Computed values

| crystal | system | theory | remark | result |
|---|---|---|---|---|
| a free-standing (111) film of 6 cation layers cut from polar orthorhombic (Pca21) Hf0.5Zr0.5O2 | polar axis c, Hf and Zr in alternate planes, with 1 × (OH⁻ added on the positive face and H⁺ added on the negative face) per 45 Å² cell | r²SCAN+rVV10 | not checked against measurements | (d_1,2 − d_bulk)/d_bulk for cation planes numbered from the +P face 0.4 %; (d_2,3 − d_bulk)/d_bulk for cation planes numbered from the +P face -0.2 %; (d_3,4 − d_bulk)/d_bulk for cation planes numbered from the +P face -0.1 %; (d_4,5 − d_bulk)/d_bulk for cation planes numbered from the +P face 0.1 %; (d_5,6 − d_bulk)/d_bulk for cation planes numbered from the +P face -0.4 % |
| underdense amorphous InGaZnO4 of density 5.24 g/cm³ | O atom (neighbours Ga at 1.87 Å (which has 4 O), Zn at 1.97 Å (3 O), In at 2.17 Å (5 O), Zn at 2.34 Å (3 O); 2.69 Å from the defect) at interstitial H (charge -1; as H on metal; nearest metals Zn at 1.6 Å, Zn at 1.8 Å, Zn at 3.3 Å, Ga at 3.4 Å and Ga at 3.7 Å) | DFT-r2SCAN | such values missed their lab check; a learned potential made the glass; usually not the lowest form at this charge; the sign means little, as η is near 1 | ¹⁷O C_Q 2.44 MHz; quadrupolar asymmetry parameter ηQ 0.93 |